Simulation summary

| crystal | symmetry | case | theory | remark | result |
|---|---|---|---|---|---|
| a-HfO2 (6.7 OH/nm²) | - | reaction C6H13S* + H* → HexSH at a full inhibitor layer of hexanethiol (bound by HexSH + OH* → C6H13S* + H2O; 4.2 per nm²), 1.19 nm² supercell | transition-state theory on ωB97M-V//r²SCAN+rVV10 | r2SCAN+rVV10 missed its lab check on layers' densities and losses; one patch of a glass that a learned potential made | Arrhenius activation energy of the forward reaction (250 °C) 0.46 eV; log10 of the rate constant of the forward reaction in s⁻¹ (250 °C) 8.5; log10 of the reverse rate constant in s⁻¹ (250 °C) 9.8; Arrhenius activation energy of desorption of the gaseous product (250 °C) 1.14 eV; log10 of the rate constant of desorption of the gaseous product in s⁻¹ (250 °C) 7.7 |
| Bi-doped tetragonal (P42/nmc) Hf0.5Zr0.5O2 with Bi on 12.5% of cation sites and compensating vacancies on 3.12% of O sites | - | relaxed lattice parameters and positions (zero stress), one Hf14Zr14Bi4O62 SQS, no configurational averaging | r²SCAN+rVV10 | the tetragonal cell is distorted, and is tetragonal only on average | volume per cation site 34.25 Å³ |
| the gas-phase protolysis WOF4 + CH3OH → WO(CH3O)F3 + HF | - | - | transition-state theory with Eckart tunneling on r²SCAN-D4//ωB97X-D3(BJ) | the same calculation in ωB97M-V missed its lab check on rates | log10 of the rate constant in cm³ molecule⁻¹ s⁻¹ (100 °C, high-pressure limit) -13.3; log10 of the rate constant in cm³ molecule⁻¹ s⁻¹ (200 °C, high-pressure limit) -13.4; log10 of the rate constant in cm³ molecule⁻¹ s⁻¹ (300 °C, high-pressure limit) -13.5; log10 of the rate constant in cm³ molecule⁻¹ s⁻¹ (400 °C, high-pressure limit) -13.5 |
| hexagonal La2O3 | P-3m1 | Ta on La's site | r²SCAN with HSE06 band edges | a further charge may be stable | highest stable charge 2 e; lowest stable charge -4 e |
| am-Ga2O3 | - | Ga atom (neighbours O at 1.81, 1.85, 1.85 and 1.87 Å; nearest metal Ga at 2.90 Å; 4.75 Å from the defect) at an O vacancy holding one H (charge 0; as H on metal; the missing O was bonded to 3 Ga; nearest metals Ga at 1.7 Å, Ga at 1.8 Å, Ga at 2.1 Å, Ga at 3.4 Å and Ga at 3.4 Å) | HSE06 on r²SCAN geometries | a learned potential made the glass; this form is never the stable one in HSE06 | net s spin on the atom (in its PAW sphere) 0.002 electrons; net p spin on the atom (in its PAW sphere) 0.003 electrons; net d spin on the atom (in its PAW sphere) 0.000 electrons |
| a-TiO2 (4.1 OH/nm²) | - | tricarbonyl(trimethylenemethane)ruthenium adsorbed on a full inhibitor layer of aniline (bound by aniline + OH* → C6H6N* + H2O; 2.7 per nm²), less one molecule per cell,, 1.46 nm² surface unit cell, gas-phase pressure of 10 Pa | transition-state theory on HSE06-D3(BJ)//r²SCAN+rVV10 | not checked against measurements; one patch of a glass that a learned potential made; with estimated vibrations | log10 of the equilibrium fractional coverage by the intact molecule, ignoring reactions (250 °C) -6.3 |
| Ni(PF3)3–NiSi(010) adsorption system (nickel/silicon surface termination, Miller indices in the b < a < c setting) | - | - | rev-vdW-DF2 | the surface itself rearranges | net Bader charge on the adsorbate -0.29 e; work function change on adsorption (one adsorbate per 1.73 nm²) 0.07 eV; highest harmonic wavenumber of the adsorbate 847 cm-1 |
| Hf on Se's site in free-standing monolayer 1T-HfSe2 | - | - | r²SCAN+rVV10 | the same atoms are lower as another defect; such values missed their lab check | transition level above valence band (+1/0) 0.65 eV; transition level below conduction band (+1/0) 0.30 eV; transition level relative to the vacuum level (+1/0) -5.24 eV; transition level above valence band (0/-1) 1.06 eV; transition level below conduction band (0/-1) -0.10 eV; transition level relative to the vacuum level (0/-1) -4.84 eV |